Compound; System; Functional; Remark; Ea,rev (from separately adsorbed products) [eV]
dissociation of adsorbed CO into adsorbed C and O atoms on Mo(110) with 7.1 preadsorbed CO per nm²; lateral cell area: 1.12 nm²; RPBE//rev-vdW-DF2; "the layer rearranges into a higher form than its reference, and a lower one may exist; the barrier may be too high, as the path starts above the reactants' lowest state"; 2.49